First-principles data

am-InGaZnO4, In atom (with a share of the trapped electrons; neighbours O at 2.19, 2.21, 2.27 and 2.40 Å; nearest metal Zn at 3.09 Å; 2.66 Å from the defect) at interstitial H (charge -1; as a hydroxyl; nearest metals Ga at 2.3 Å, Ga at 2.4 Å, Zn at 2.4 Å, In at 2.6 Å and Zn at 2.7 Å)
functional: HSE06 on r2SCAN geometries
remark: such values missed their lab check, which had only other elements; a learned potential made the glass; it may ionize in a larger cell; metals trap two of the electrons, and in HSE06 such forms are almost never as stable as charge +1; includes a lasting rearrangement of the glass
indium-115 quadrupolar coupling C_Q: 145 MHz
EFG tensor asymmetry: 0.46